First-principles data

| Formula | Symmetry | Theory | DOS near EF (about ±0.2 eV) [states/eV per atom] | Average Fermi velocity [10⁵ m/s] | Spin polarisation of the electronic states near the Fermi level [%] | Maximum atom-resolved spin moment [μB] |
|---|---|---|---|---|---|---|
| intermetallic Co3Pd | No. 187 | r²SCAN | 0.776 | 3.634 | -66.11 | 1.927 |